CsOs₂O₆ (I4₁/amd) by PW91 => density of states within about 0.4 eV of the Fermi level 0.601 states/eV per atom
Si5C3Ge2 (Cm) by vdW-DF-C09 => density of states within about 0.4 eV of the Fermi level 0.152 states/eV per atom
Ge₂SbGaTe₅ (P3m1) by DFT-PBE => density of states within about 0.4 eV of the Fermi level 0.334 states/eV per atom
Na₂Re₂AsP (P4mm), neutral sodium vacancy (next to 1 As, 4 Na, 4 P and 4 Re), under +3% of biaxial strain in the (001) plane, 24-atom cell by DFT-PBE => density of states within about 0.4 eV of the Fermi level 0.638 states/eV per atom
Ag₁₀Cu₂Sn₃Sb (Pm) by DFT-PBEsol => density of states within about 0.4 eV of the Fermi level 0.260 states/eV per atom
PtNi3Si4 (Pm) by DFT-PBE => density of states within about 0.4 eV of the Fermi level 0.302 states/eV per atom
HfTiN (Cmmm) by MS2 => density of states within about 0.4 eV of the Fermi level 0.468 states/eV per atom
WMoAl₁₀ (P312) by DFT-PBE => density of states within about 0.4 eV of the Fermi level 0.189 states/eV per atom
Cs₂HfTiBr₆ (P3̄m1) by DFT (LDA) => density of states within about 0.4 eV of the Fermi level 0.474 states/eV per atom, spin polarisation near the Fermi level 5.69 %, largest spin moment on one atom 1.022 μB
CaAl₂CGe (P3m1) by SCAN => density of states within about 0.4 eV of the Fermi level 0.165 states/eV per atom
PtNiSi₂ (Pm), neutral nickel vacancy (site 2 of 3), 24-atom cell by DFT-PBEsol => density of states within about 0.4 eV of the Fermi level 0.307 states/eV per atom
Hf₄ZrN₅ (R3̄m), neutral zirconium-on-hafnium antisite defect (site 2 of 2), 30-atom cell by DFT-PBEsol => density of states within about 0.4 eV of the Fermi level 0.307 states/eV per atom
SnGe₃ (P4̄m2), neutral lithium interstitial defect, 32-atom cell by DFT (LDA) => density of states within about 0.4 eV of the Fermi level 0.136 states/eV per atom
ZrTi4N5 (I4/m), V substituting for Ti, 1 in 16 by DFT (r2SCAN) => density of states within about 0.4 eV of the Fermi level 0.420 states/eV per atom
MnPtSb (F4̄3m), lead atom occupying an antimony lattice site, 1 in 8 by DFT-PBEsol => density of states within about 0.4 eV of the Fermi level 0.342 states/eV per atom, spin polarisation near the Fermi level 49.21 %, net spin moment of the cell 31.68 μB, largest spin moment on one atom 3.776 μB
TaV₂C₃ (P6̄2c) by DFT-PBEsol => density of states within about 0.4 eV of the Fermi level 0.763 states/eV per atom, spin polarisation near the Fermi level -0.24 %, largest spin moment on one atom 0.632 μB